Computed values

| Compound | Case | Theory | Remark | Initial-state O 1s core-level shift (CLS) from the mean O binding energy in the defect-free film [eV] | O 1s binding energy shift in the initial-state approximation, relative to the same atom without the defect [eV] |
|---|---|---|---|---|---|
| amorphous InGaZnO4 (cooled at 3 K/ps) | O atom (bonded to 2 Ga and 1 Zn; 3.44 Å from the defect) at interstitial H (charge +1; as a hydroxyl; nearest metals Zn at 2.3 Å, In at 2.7 Å, In at 2.7 Å, In at 2.8 Å and Zn at 3.0 Å) | DFT (r2SCAN) | not checked against measurements; a learned potential made the glass; without the cell's charged background, about 0.2 eV higher per unit of positive charge; with the core hole its sign may differ | 0.33 | 0.47 |